Simulation summary

At the r2SCAN+rVV10 level, Ti3B4 (No. 12) shows a density of states within about 0.4 eV of the Fermi level of 0.363 states/eV per atom.

According to HSE06, Hg substituting for Al in RuAl2 (I4/mmm) (25% Hg) has a computed gap between filled and empty levels of 0.000 eV.

At the LDA level, neutral V_Co (site 1 of 2) in MoRu7Co2 (No. 8) (30-atom cell) shows a density of states within about 0.4 eV of the Fermi level of 1.071 states/eV per atom.

According to PBEsol, the (110) surface of MgV2Ir3 (No. 123) (9.9 Å film) has a work function of 4.71 eV.